{"formula": "Ag2HgSiS4", "sg": "No. 31", "case": "holes in the valence band", "xc": "HSE06+SOC", "900 K Seebeck coefficient when doped to 1e+18 carriers per cubic centimeter [μV K⁻¹]": 681, "900 K Seebeck coefficient when doped to 1e+19 carriers per cubic centimeter [μV K⁻¹]": 483, "900 K Seebeck coefficient when doped to 1e+20 carriers per cubic centimeter [μV K⁻¹]": 291, "900 K Seebeck coefficient when doped to 1e+21 carriers per cubic centimeter [μV K⁻¹]": 128}
{"formula": "Ti3NbC4", "sg": "No. 65", "xc": "r²SCAN", "Ti-projected ⟨ω_ph⟩ [1/cm]": 291, "Nb-projected ⟨ω_ph⟩ [1/cm]": 220, "C-projected ⟨ω_ph⟩ [1/cm]": 586}